{"formula": "NiSi₂Sr", "sg": "#160", "case": "neutral H interstitial (Hᵢ), relative to the pure elements, supercell of 32 atoms", "xc": "PET-MAD-S 1.6 (machine-learned potential)", "formation enthalpy [eV]": -0.1}
{"formula": "BiOSc₂(100) surface", "sg": "#129", "case": "10.5 Å thick layer", "xc": "HSEsol", "remark": "doubtful: it includes the strain energy of another functional's geometry", "E_surf [J/m^2]": 1.1}
{"formula": "La₄Sn₃", "sg": "#220", "case": "Sb dopant on a Sn site (Sb_Sn), substitution level 1/12", "xc": "PBEsol+D3(BJ)", "density of states within about 0.4 eV of the Fermi energy [states/eV per atom]": 0.742}
{"formula": "SrGaAlS4", "sg": "P4/nbm", "case": "(101) surface, 9.2 Å film", "xc": "r2SCAN", "EA [eV]": 3.2}
{"formula": "Ag₃Au₂Zn₆(100) surface", "sg": "#12", "case": "12.5 Å thick layer", "xc": "optB86b-vdW", "remark": "doubtful: it includes the strain energy of another functional's geometry", "E_surf [J/m^2]": 0.9}
{"formula": "Sr2Ni2As2N", "sg": "C2/m", "case": "Ge substituting for As, 1 in 8", "xc": "PBEsol", "energy of substitution [eV]": 0.5}
{"formula": "C₅Hf₄V", "case": "(001)-cut slab, around 11 Å thick, {100} surface in the parent cubic setting", "xc": "rev-vdW-DF2", "remark": "doubtful", "density of states within about 0.2 eV of the Fermi energy [states/eV per atom]": 0.281}
{"formula": "C₃Hf₅N₄Zr₂", "sg": "#8", "case": "S dopant on a N site (S_N) (site 3 of 4), substitution level 1/12", "xc": "r2SCAN", "remark": "doubtful", "energy of substitution [eV]": 1.9}
{"formula": "LuPo", "sg": "Fm-3m", "case": "(110) surface, 8.7 Å film", "xc": "r2SCAN", "avg. NN distance rNN [Å]": 3.060, "film thickness (nucleus to nucleus) [Å]": 7.379, "minimum interatomic distance [Å]": 3.036}
{"formula": "Fe4Ni5", "case": "(100) film, about 11 Å thick ({110} on the underlying cubic axes), with Co for the outermost Fe", "xc": "PBEsol", "net magnetization [μ_B/atom]": 1.5}
{"formula": "B₂Ca₃Pd₉Sn", "sg": "#164", "case": "Cd dopant on a Ca site (Cd_Ca) (12-fold site), substitution level 1/6", "xc": "HSE06", "remark": "doubtful: it includes the strain energy of another functional's geometry", "energy of substitution [eV]": 1.1}
{"formula": "CuMg₄Pt(100) surface", "sg": "#97", "case": "6.4 Å thick layer", "xc": "optB88-vdW", "workfunction [eV]": 3.4}
{"formula": "CoNi₂RuSi₈", "sg": "#139", "case": "neutral Ni-on-Si antisite defect (Ni_Si) (site 2 of 2), 24-atom simulation cell", "xc": "HISS", "density of states within about 0.4 eV of the Fermi energy [states/eV per atom]": 0.260}
{"formula": "CuGaPt₂Sr(100) surface", "sg": "#119", "case": "8.3 Å thick layer", "xc": "r2SCAN", "density of states within about 0.2 eV of the Fermi energy [states/eV per atom]": 0.446}
{"formula": "MoN₅TaW₃", "sg": "#156", "case": "neutral W-on-Mo antisite defect (W_Mo), 40-atom simulation cell", "xc": "r2SCAN", "mean outward displacement of first-shell atoms from the defect site [Å]": -0.017}
{"formula": "Hf3Zr2C4N", "sg": "R-3m", "case": "neutral Hf vacancy (site 1 of 2), 30-atom cell, from the pure elements", "xc": "r2SCAN", "remark": "doubtful: the cell's symmetry or starting geometry may have kept it from a lower structure", "formation enthalpy [eV]": 9.1}